Computed values

AlBeB4 [Cmcm, No. 63]
functional: rev-vdW-DF2
enthalpy of formation: -0.07 eV/atom

Ge2AsTe [R-3m, No. 166]
functional: r2SCAN+rVV10
enthalpy of formation: 0.08 eV/atom

Tb2MgNi6Al7Si2 [Cmmm]
functional: GGA-PBEsol
enthalpy of formation: -0.65 eV/atom

TiNaO2 [Fd-3m, No. 227]
functional: r2SCAN meta-GGA
enthalpy of formation: -2.67 eV/atom

LiBaF3 [Pm-3m]
functional: r2SCAN meta-GGA
enthalpy of formation: -3.80 eV/atom

GeSeS [Pmmn, No. 59]
functional: rev-vdW-DF2
enthalpy of formation: -0.24 eV/atom

As2S [Cmcm, No. 63]
functional: r2SCAN+rVV10
enthalpy of formation: -0.03 eV/atom

BiSnRa4 [P4/mmm, No. 123]
functional: r2SCAN meta-GGA
enthalpy of formation: -0.72 eV/atom